First-principles data

- indium(I) sulfide(10-13) surface [P63/mmc]: r²SCAN (remark: perhaps lowered by a distortion) surface energy 0.16 J/m²
- MoRhO4 [Cmmm]: r²SCAN+U density 6.70 g/cm³, energy above competing phases -12 meV/atom, states at Fermi level 0.15 per eV per atom
- LiRhAl2 [Fm-3m]: r²SCAN+rVV10 magnetic moment 0.00 μB per atom
- HfSc2MgSe6 [R3]: r²SCAN formation energy -1.69 eV per atom